First-principles data

Task: estimate the vdW-DF2 result for a carbon substitutional on nitrogen (C_N) (site 7 of 8) in tetragonal Ti5Cr3N8 (P4mm) (C doping level: 12.5%).
Answer: density of states within about 0.4 eV of the Fermi level 0.489 states/eV per atom, spin polarisation near the Fermi level 10.20 %, net spin moment of the cell 5.867 μB and largest spin moment on one atom 2.139 μB

Task: estimate the rev-vdW-DF2 result for a barium substitutional on strontium (Ba_Sr) in monoclinic SrPt3P (C2/m) (sublattice concentration 1/6).
Answer: density of states within about 0.4 eV of the Fermi level 0.392 states/eV per atom

Q: What does DFT-PBEsol give for rhombohedral Ca4Pt2Pd (R-3m)?
A: The formation energy is -0.7 eV per atom.

Q: What does HSE12s give for a (0 0 1) slab of monoclinic BaH4O2Br2 (C2/c) (15.2 Å thin film)?
A: The calculated smallest direct gap is 5.681 eV.

Q: What does hybrid DFT (HSE06) give for a zirconium substitutional on titanium (Zr_Ti) in cubic BeTi (Pm-3m) (sublattice concentration 1/32)?
A: The calculated gap between filled and empty levels is 0.000 eV.

Q: What does rVV10 give for Mo substituting for Nb in NbVO5 (C2/m) (1 in 6)?
A: The net spin moment of the cell is 1 μB and the largest spin moment on one atom is 0.316 μB.

Task: estimate the DFT-PBEsol result for a neutral Sn vacancy (site 3 of 3) in Sn3Ge5 (Cm) (32-atom cell, Ge-rich).
Answer: formation energy 2.2 eV

Task: estimate the r2SCAN-L result for neutral antisite arsenic on the antimony sublattice (As_Sb) in orthorhombic ordered In0.75Ga0.25As0.75Sb0.25 (Pmm2) (simulation box of 32 atoms).
Answer: calculated gap between filled and empty levels 0.000 eV

Q: What does vdW-DF-cx give for a (1 1 0) slab of tetragonal Ru4Ir4Co (I4/mmm) (11.3 Å thin film)?
A: The density of states within about 0.2 eV of the Fermi level is 1.241 states/eV per atom.

Task: estimate the hybrid DFT (HSE06) result for a (0 1 0) slab of orthorhombic Ti4In (Immm) (5.8 Å thin film).
Answer: work function 3.6 eV

Task: estimate the DFT-PBEsol result for neutral antisite cobalt on the antimony sublattice (Co_Sb) (next to 1 Au, 1 Co and 2 Sb) in rhombohedral Co3AuSb12 (R-3) (32-atom supercell, elemental reference states).
Answer: formation energy 2.0 eV

Task: estimate the DFT (r2SCAN) result for a neutral In interstitial in In5GaSe3S3 (P1) (36-atom cell).
Answer: calculated widest gap near the Fermi level 0.924 eV and calculated gap between filled and empty levels 0.000 eV

Q: What does BLYP give for a (1 1 0) slab of tetragonal Ti3MoRu2 (P4/mmm) (8.7 Å thin film)?
A: The density of states within about 0.2 eV of the Fermi level is 0.930 states/eV per atom.

Task: estimate the DFT (r2SCAN) result for tetragonal BaPt2Ga2 (I4/mmm).
Answer: lattice constant a 4.405 Å and lattice constant c 11.02 Å

Q: What does DFT-PBEsol give for a gadolinium substitutional on titanium (Gd_Ti) in Ruddlesden-Popper distrontium titanate (sublattice concentration 1/5)?
A: The substitution energy is 3.5 eV.

Q: What does HSEsol give for tetragonal ordered InP0.5As0.5 (P4/mmm)?
A: The density of states within about 0.4 eV of the Fermi level is 0.439 states/eV per atom.